compound & symmetry & system & method & remark & result \\
\hline
reaction MoH2Cp2* → MoH2(cyclo[CCHCHCHCH])(Cp)* + H* on Mo/N-terminated β-Mo2N(001) & - & - & harmonic transition-state theory on optB88-vdW//rev-vdW-DF2 & the same calculation in rev-vdW-DF2 missed its lab check on barriers; it probably has a faster way to split & lg(k_fwd/s⁻¹) at 200 °C 8.0; lg(k_fwd/s⁻¹) at 300 °C 8.8; lg(k_fwd/s⁻¹) at 400 °C 9.3; log10 of the reverse reaction rate per site in s⁻¹ at unit coverages and 300 °C 5.3; log10 γ at 300 °C, γ = reaction probability per gas-surface collision 0.0 \\
P substituting for Ti at the coincidence interface of C54 TiSi2(001) with Si-terminated 3C-SiC(111) & - & one solute per 0.59 nm² of interface, 3:7 surface-cell match, rotation angle 10.7°, SiC under 1.6% and 1% in-plane strain, a shortest, c longest & GGA-PBEsol & the same calculation in r2SCAN missed its lab check; an idealized interface, with no sites tried inside the SiC; the two sides sheared, so it depends on the coverage; includes a transfer of charge that parted faces wouldn't have & free-surface minus interface segregation energy per solute atom (Rice-Wang, negative = embrittling), with the solute on the SiC fracture surface -2.52 eV \\
AgMo6S8 Chevrel phase & - & cell and coordinates from the r²SCAN meta-GGA & r²SCAN+SOC & - & product of bulk resistivity and electron mean free path for current along a, with constant mean free path 40.1 ×10⁻¹⁶ Ω m²; ρ₀λ product along c (constant mean free path approximation) 30.4 ×10⁻¹⁶ Ω m²; ρ×λ figure of merit (constant mean free path, from the isotropic average of the conductivity tensor) 36.2 ×10⁻¹⁶ Ω m² \\
gaseous HfPhCl3 & - & name: trichloro(phenyl)hafnium & ωB97X-D3(BJ) & - & center-to-ligand Hf-C separation 2.171 Å; center-to-ligand Hf-Cl separation 2.328 Å; min ∠C-Hf-Cl 106 degrees; widest C–Hf–Cl angle 107 degrees; smallest ∠(Cl–Hf–Cl) 111 degrees; maximum bond angle θ(Cl-Hf-Cl) 113 degrees \\
gas-phase ion-pair formation e⁻ + GeCl2(OMe) → GeCl(OMe)⁺ + Cl⁻ + e⁻ & - & - & B2GP-PLYP-D3(BJ)//ωB97X-D3(BJ) & not checked against measurements & Eth (thermochemical, 0 K) 7.92 eV \\
the gas-phase ligand exchange In(CH3)3 + AlH3 → InH(CH3)2 + AlH2(CH3) & - & - & PW6B95-D3(BJ)//ωB97X-D3(BJ) & not checked against measurements & heat of reaction ΔH at 298 K -25.1 kJ/mol \\
oxygen vacancy in amorphous indium–gallium–zinc oxide (In:Ga:Zn atomic ratio 1:4:1) & - & 174-atom supercell, sample 3, EF at the CBM, referenced to ½O2 & DD-PBE0 & a learned potential made the glass; not checked against measurements & sum of the lowest formation energy and the long-range migration barrier, charge +2 5.44 eV \\
5-fold site of α-AlF3(01-12) & - & reaction Al(Me2amd)3* → Al vacancy + Al(Me2amd)3(g) (Me2amd = N,N'-dimethylacetamidinate) at a top Al atom (originally bonded to 5 F), in-plane supercell area: 1.92 nm2 & r²SCAN+rVV10 & not checked against measurements; a state may be metastable & etch product desorption energy 4.76 eV \\
elementary step *Al(CH3)3I + *MoI3 → *Al(CH3)2I + *Mo(CH3)I3 on the Mo(110) surface & - & - & optB88-vdW//rev-vdW-DF2 & the same calculation in rev-vdW-DF2 missed its lab check; an adsorbate has partly split; a pose with a barely broken bond is lower; a bond is so stretched that an adsorbate may be little more than its pieces; close to its periodic image, so may depend on the cell's size; the barrier may be far too high, as the path may not begin at the reactant's lowest pose; only an estimate, as no saddle converged; a reactant or product has no intact minimum & barrier height from the separately adsorbed reactants 0.55 eV \\
amorphous 1:3:6 indium-gallium-zinc oxide & - & Ga atom (neighbours O at 1.83, 1.87 and 1.88 Å; nearest metal Ga at 2.90 Å; 4.12 Å from the defect) with the most spin in its sphere at an O vacancy holding one H (charge 0; as H on metal; the missing O was bonded to 1 Ga and 3 Zn; nearest metals Ga at 1.8 Å, Zn at 1.9 Å, Zn at 2.2 Å, Zn at 2.7 Å and Zn at 3.3 Å) & r²SCAN & not checked against measurements; a learned potential made the glass; this method's Ga and In couplings were 30 to 70% too small in two measured radicals; the isotropic part lacks core polarization; this form is never the stable one in HSE06 & isotropic hyperfine parameter for ⁶⁹Ga 2478 MHz; smallest-magnitude principal value of the ⁶⁹Ga hyperfine tensor 2398 MHz; gallium-69 principal hyperfine parameter A of intermediate magnitude 2400 MHz; ⁶⁹Ga hyperfine tensor eigenvalue of greatest magnitude 2635 MHz \\
the gas-phase dissociation MoFCl → MoCl + F & - & - & CCSD(T)//ωB97X-D3(BJ) & not checked against measurements & bond dissociation energy D_0 5.10 eV \\
Ru2Si & Pnma & Si vacancy & RPBE & the same calculation in r2SCAN missed its lab check on diffusion in compounds; its lowest form is Ru vacancy plus Ru on Si's site & effective defect formation energy in the stoichiometric compound at 300 °C 2.11 eV \\
amorphous Si3N4, surface groups: 4.3 NH2/nm² + 4.3 NH/nm² & - & reaction [C5H9O2]* + Ru(tmm)(CO)3 → [C5H9O2]Ru(tmm)(CO)2* + CO (Ru(tmm)(CO)3 = tricarbonyl(trimethylenemethane)ruthenium) at a full inhibitor layer of pivalic acid (bound by tBuCOOH + NH2* → C5H9O2* + NH3; 3.4 per nm²), less one molecule per cell,, lateral cell area 1.16 nm², under 10 Pa of gas & transition-state theory on HSE06-D3(BJ)//r²SCAN+rVV10 & not checked against measurements; its edge-sharing tetrahedra may be unusually reactive; one patch of a glass that a learned potential made; the slab has a lower form; with estimated vibrations & log10(net TOF / s⁻¹) at 150 °C, without competing reactions -15.0; log10(net TOF / s⁻¹) at 250 °C, without competing reactions -12.2; log10(net TOF / s⁻¹) at 350 °C, without competing reactions -10.2 \\
bare rutile SnO2(110) & - & Cl atom (in Cl3Hf; bonded to Hf, and to Sn of the surface; one of 2 alike) of the adsorbed product of the step HfCl4 → HfCl3* + Cl*, coverage 0.78 per nm² & HSE06 ΔSCF on r²SCAN+rVV10 geometries & its lab check passed, but had no case like this; the product may have lower forms & Cl 2p3/2 XPS peak position on a binding-energy scale zeroed at the adsorbate-free surface's vacuum level and calibrated with one measured line 205.56 eV \\
B-diniobium pentoxide & - & Ta(i) center, atoms exchanged with reservoirs of the pure elements & rev-vdW-DF2 with HSE06 band edges & a lower state may be missing; an unsure finite-size correction; the guest may have taken a host atom's site; not checked against measurements & defect formation energy at mid-gap -7.44 eV; stable charge state q at midgap EF 5 e \\
cyclo[CH(SiCl)CHCHCHCH](ads) → C5H5(ads) + SiCl(ads) over Si-terminated CoSi2 (111) & - & - & harmonic transition-state theory on optB88-vdW//rev-vdW-DF2 & the same calculation in rev-vdW-DF2 missed its lab check on barriers & lg(k_fwd/s⁻¹) at 200 °C 3.0; lg(k_fwd/s⁻¹) at 300 °C 4.9; lg(k_fwd/s⁻¹) at 400 °C 6.2; log10 of the reverse reaction rate per site in s⁻¹ at unit coverages and 300 °C 6.0 \\
amorphous SiO2 with 2.1 OSiMe3 and 2.1 OH per nm² & - & surface C atom (bonded to 3 H, and to C of the adsorbate; 0.4 Å above the adsorbate-free surface's top heavy atom) beside reacted HCOOH (turned into C2H5O2 (with CH3 from the slab, on Si)), adsorption density 0.69 nm⁻² & r²SCAN+rVV10 & one small patch, and a learned potential made the glass; the surface is metastable, as it has a lower form; other products may be lower & C–H bond length 1.09 Å; C–C(adsorbate) bond length 1.51 Å \\
loss of one O atom from adsorbed CH3C(CH3)O to the N/Ti-terminated TiN(100) surface, leaving CH3CCH3* and O* & - & - & harmonic transition-state theory on rev-vdW-DF2 & this method missed its lab check on barriers & lg(k_fwd/s⁻¹) at 200 °C 5.2; lg(k_fwd/s⁻¹) at 300 °C 6.7; lg(k_fwd/s⁻¹) at 400 °C 7.7; log10 of the reverse reaction rate per site in s⁻¹ at unit coverages and 300 °C 10.8; log10 γ at 300 °C, γ = reaction probability per gas-surface collision -3.7 \\
cleavage of the Al–O bond by HCl in water for the AlF2(H2O)-OAl(OH)2(H2O) cluster model of Al2O3 & - & 3 extra explicit H2O, [preassociated etchant] = 1 M, via initial coordination of the entering group to the metal & ωB97M-V/C-PCM//B3LYP-D4 & this method missed its lab check; includes the metal's uptake of water; the metal may hold too few waters; forms with a further bridge, which can be much lower, were left out & free energy of the pre-reaction complex with respect to the isolated reactants at 25 °C -47.6 kJ/mol; Gibbs free energy of the first transition state (Al-Cl bond formation) relative to the separated reactants at 25 °C -30.5 kJ/mol; ΔG of the intermediate vs. separated reactants (bond intact, new ligand other than H2O on the metal, 25 °C) -48.9 kJ/mol; G(TS2) − G(separated reactants) for the Al–O bond-breaking step at 25 °C -9.8 kJ/mol; Gibbs free energy of the product complex relative to the separated reactants at 25 °C -6.1 kJ/mol \\
CO2 adsorbate on a Sc/Si-terminated ScSi(010) slab (bulk axes c < a < b) & - & - & rev-vdW-DF2 & the program warned about an electronic state & shortest O-Sc distance (adsorbate O, surface Sc) 2.24 Å; shortest C-Si distance (adsorbate C, surface Si) 1.85 Å; shortest C-Sc distance (adsorbate C, surface Sc) 2.58 Å; O-C bond length of the adsorbed species 1.37 Å \\
Mg-doped, O-deficient anatase TiO2 (1 Mg_Ti + 1 V_O in 8 f.u.) & - & stress-free, lowest-energy arrangement identified & DFT-LDA & the same calculation in r2SCAN+rVV10 missed its lab check; the anatase cell is probably only metastable; these methods wrongly put other TiO2 phases below rutile & energy relative to rutile -10.4 meV per formula unit \\
wurtzite AlN with B on 4.17% of the cation sites and Y on 4.17% of the cation sites & - & stress-free, one quasi-random Al44B2Y2N48 cell, single domain & DFT-LDA & not checked against measurements & piezoelectric coefficient e33 1.69 C/m2; piezoelectric coefficient e31 -0.66 C/m2; piezoelectric coefficient e15 -0.39 C/m2; e31,f -1.24 C/m2 \\
Σ19 (331)[1-10] symmetric tilt grain boundary in rock-salt TaC & - & - & LAK + Landauer transport & the same calculation in r2SCAN missed its lab check on pure metals' clean boundaries & RA product 2.50 fΩ m²; average reflection probability R 73.6 %; area-normalized Landauer conductance 0.2940 ×10¹⁵ S/m² \\
elemental silicon & - & H(i)-C(Si) pair, charge 0, C3v symmetry, local vibrational mode: the highest of 4, mainly a stretch of C-H & PBEsol at r²SCAN's lattice & - & harmonic mode frequency ω (64-site supercell, Brillouin zone sampled at one point) 2477 cm⁻¹ \\
F interstitial in amorphous Ga-Zn-O (Ga:Zn = 1:5) & - & at a site where it rests at charge -1 as a fluoride ion, with F bonded to Zn at 2.09 Å, Zn at 2.20 Å, Zn at 2.31 Å, Zn at 2.42 Å, Fermi level at the conduction band minimum, against ½F2 & HISS & a learned potential made the glass; not checked against measurements; one site in one model & formation energy of the defect in the -1 charge state -4.29 eV \\
InGaZnO4 with an amorphous structure & - & In atom (bonded to 4 O; 3.01 Å from the defect) at an O vacancy (charge +2; the missing O was bonded to 2 In and 1 Zn; nearest metals In at 2.2 Å, Ga at 2.4 Å, Zn at 2.7 Å, Ga at 3.0 Å and In at 3.0 Å) & r²SCAN & not checked against measurements; a learned potential made the glass; without the cell's charged background, about 0.2 eV higher per unit of positive charge; with the core hole its sign may differ & initial-state contribution to the In 1s binding energy shift from the average over In atoms in the defect-free film 0.55 eV; initial-state In 1s core-level binding energy shift relative to the same atom in the defect-free structure 0.46 eV \\
the gas-phase reaction WOF4(AsH3) → WOF4 + AsH3 & - & - & a collision-limit estimate on ωB97M(2)//PBE0-D3(BJ) & not checked against measurements & upper bound on log10(k∞/s⁻¹) at 200 °C 11.7; upper bound on log10(k∞/s⁻¹) at 300 °C 12.4; upper bound on log10(k∞/s⁻¹) at 400 °C 13.0 \\
gaseous Co(allyl)⁺ & - & doublet, cation of: (allyl)cobalt & ωB97X-D3(BJ) & - & Co partial atomic charge (Hirshfeld) 0.60 e; Hirshfeld charge of the allyl group 0.39 e; Hirshfeld spin density on Co 1.53; Hirshfeld spin population on the allyl ligand -0.53 \\
aluminium & No. 225 & Hf substituting for Al at an intrinsic stacking fault (ISF) on (111) & RPBE on rescaled r²SCAN geometries (VASP) & not checked against measurements; the reference site may not be converged & E_seg at the site nearest the fault plane, negative for binding -0.136 eV \\
the bcc W(110) / FeB-type TiSi(010) junction & - & listed from the bottom up, matched at 9:2 surface cells, strained by up to 2.5%, each crystal's close-packed rows turned from the last one's by 4° & PBEsol + Landauer transport & the same calculation in r2SCAN missed its lab check on sharp joins of pure metals; an idealized interface & RA product 5.10 fΩ m²; mean electron reflectance for upward incidence from the lower W 85.0 %; mean backscattering probability for electrons from the upper TiSi 50.0 %; area-normalized Landauer conductance 0.1323 ×10¹⁵ S/m² \\
clean Ru(0001) single-crystal surface & - & ordered monolayer of the thiol C7H8S (R-SH → RS* + ½ H2, R = benzyl), 3.97 molecules/nm², 2 per cell & r²SCAN+rVV10 on rev-vdW-DF2 geometries & this kind of calculation missed its lab check; such changes were mostly too negative & work function shift relative to the uncoated surface -1.93 eV \\
β-gallium sesquioxide & - & Sn(Ga)-N(O) pair, charge 0, on the O site with 4 Ga at 1.87 to 2.07 Å and the Ga site with 6 O at 1.94 to 2.07 Å, atom: Ga with 5 O at 1.93 to 2.24 Å and 1 N at 1.96 Å, 2.0 Å from the defect & r²SCAN & - & QTAIM atomic charge of Ga in the ground state 1.93 e; Δq_Bader(Ga) relative to the pristine bulk -0.07 e \\